DFT results

triclinic CaCrP₂O₇ in #2
functional: r2SCAN+U
u_rms(P) along a at 298 K: 0.070 Å
root mean square displacement (RMSD) of P along the crystallographic b axis at 298 K: 0.067 Å
square root of the c-axis mean-square displacement (MSD) of P at 298 K: 0.078 Å
u_rms(O) along a at 298 K: 0.093 Å
root mean square displacement (RMSD) of O along the crystallographic b axis at 298 K: 0.090 Å
square root of the c-axis mean-square displacement (MSD) of O at 298 K: 0.105 Å

hexagonal Sr₅V₃O₁₂(O₂) in #176
functional: r2SCAN
net magnetic moment μ: 0.05 μB per atom

1T-hafnium diselenide in #164
functional: r2SCAN+rVV10 and r2SCAN
frequency ω of the strongest infrared-active mode: 105 cm^-1
intensity of the strongest IR band: 1076 km/mol
total infrared intensity: 1115 km/mol
maximum polar-mode LO frequency ωLO: 231 cm^-1

SrAg2GeS4 in I222, holes
functional: HSE06+SOC
S at carrier concentration 1e+18 cm⁻³ and T = 600 K: 484 μV K⁻¹
S at carrier concentration 1e+19 cm⁻³ and T = 600 K: 288 μV K⁻¹
S at carrier concentration 1e+20 cm⁻³ and T = 600 K: 118 μV K⁻¹

B2 ScZn in Pm-3m
functional: r2SCAN
Sc–Zn nearest-neighbor distance: 2.88 Å

triclinic Cd(C₄H₃N₂Cl)₂(SCN)₂ in #2, holes
functional: HSE06+SOC
remark: The holes are so heavy that they may hop rather than move in bands, which the calculation assumes
S at carrier concentration 1e+18 cm⁻³ and T = 300 K: 733 μV K⁻¹
S at carrier concentration 1e+19 cm⁻³ and T = 300 K: 535 μV K⁻¹
S at carrier concentration 1e+20 cm⁻³ and T = 300 K: 335 μV K⁻¹
S at carrier concentration 1e+21 cm⁻³ and T = 300 K: 126 μV K⁻¹

AgAu2O4 in I41/a
functional: r2SCAN and HSE06
ε_inf: 8.93
ε_ionic: 3.29
optical index n: 2.99
double refraction: 0.230
reflectivity below the band gap: 0.249
electronic part of the polarisability (αel): 15.7 Å³ per formula unit

cubic Hf3N4 in I-43d
functional: r2SCAN
remark: signs depend on the cell's orientation
piezoelectric matrix element d14 (strain-charge form): -10.2 pC/N

orthorhombic K₂NaAlAs₂ in #72
functional: r2SCAN+rVV10
root-mean-square displacement of K along one axis at 0 K: 0.066 Å
root-mean-square displacement of Na along one axis at 0 K: 0.068 Å
root-mean-square displacement of Al along one axis at 0 K: 0.054 Å
root-mean-square displacement of As along one axis at 0 K: 0.046 Å

tetragonal Sr₃Ag₂Fe₂O₅Se₂ in #139
functional: r2SCAN
root-mean-square displacement of Ag along one axis at 298 K: 0.156 Å
root-mean-square displacement of Sr along one axis at 298 K: 0.095 Å
root-mean-square displacement of Fe along one axis at 298 K: 0.074 Å
root-mean-square displacement of O along one axis at 298 K: 0.099 Å
root-mean-square displacement of Se along one axis at 298 K: 0.095 Å

tetragonal ScIn(PO₄)₂ in #119
functional: r2SCAN
largest longitudinal component of the piezoelectric stress tensor in any direction: 0.21 C/m²
max. longitudinal piezo coefficient d: 1.2 pC/N
maximum shear piezoelectric coefficient d: 3.0 pC/N
magnitude of the hydrostatic piezoelectric coefficient dh: 0.0 pC/N
highest longitudinal piezoelectric coefficient g: 13.2 mV m/N
square of the maximum thickness-mode electromechanical coupling factor: 0.2 %

monoclinic Pb₂CrF₇ in #14
functional: r2SCAN+U
root-mean-square displacement of Pb along one axis at 0 K: 0.038 Å
root-mean-square displacement of Cr along one axis at 0 K: 0.042 Å
root-mean-square displacement of F along one axis at 0 K: 0.071 Å

grumiplucite (Bi₂HgS₄), at T = 300 K
functional: r2SCAN+rVV10
single-grain lattice thermal conductivity κl (a axis, 100 nm grain): 0.75 W/m·K
lattice thermal conductivity κL of an individual 100 nm crystallite along the b axis: 2.0 W/m·K
phonon thermal conductivity in the c direction inside one 100 nm grain: 0.87 W/m·K

Cu2MgSiSe2S2 in C2
functional: r2SCAN
maximum polar-mode LO frequency ωLO: 514 cm^-1

tetragonal BiNiIrO₆ in #102, at T = 300 K
functional: r2SCAN+U
phonon frequency at 50% of cumulative κ_lat (grain size 100 nm): 80 cm^-1
phonon frequency at 90% of cumulative κ_lat (grain size 100 nm): 173 cm^-1

hexagonal LaZnSn in #194
functional: r2SCAN
αa (300 K): 8.9 ×10⁻⁶ K⁻¹
axial thermal expansivity (1/b)(db/dT) at 300 K: 8.9 ×10⁻⁶ K⁻¹
linear thermal expansion coefficient along the c axis at 300 K: 18.9 ×10⁻⁶ K⁻¹